First-principles data

## AsP5 [Cm], sheet, 2 layers
LDA results
direction-averaged hole mass mh (harmonic mean): 0.272 mₑ